formula  case  method  remark  result
bare RuAl (110) substrate  P atom (bonded to 3 H, and to Ru of the surface) of intact adsorbed PH3, coverage 1.00 per nm²  RPBE ΔSCF on r²SCAN+rVV10 geometries  not checked against measurements; at best metastable, as a reacted form is lower  phosphorus 2p3/2 core-electron binding energy shift (ΔCEBE) from P bonded to 3 H in gaseous PH<sub>3</sub>, after addition of the work function of the surface without adsorbate -1.88 eV
hydroxylated (0001) surface of α-Al<sub>2</sub>O<sub>3</sub> with a bridging OH density of 15.3 nm⁻²  P atom (in F4P; bonded to 4 F, and to O of the surface) of reacted PF5 (split into F4HOP (with OH from the slab, with no bond to the surface) and F (on Al)), coverage 0.73 per nm²  r²SCAN ΔSCF on r²SCAN+rVV10 geometries  not checked against measurements; other products may be lower  XPS chemical shift of P 2p3/2 vs. P bonded to 5 F in PF<sub>5</sub>(g) -3.22 eV; initial-state part of BE(P 2p3/2) − BE(2p3/2 of P bonded to 5 F in PF<sub>5</sub> gas) -2.06 eV; final-state term of ΔBE(P 2p3/2) vs. gas-phase PF<sub>5</sub> (reference P bonded to 5 F) -1.16 eV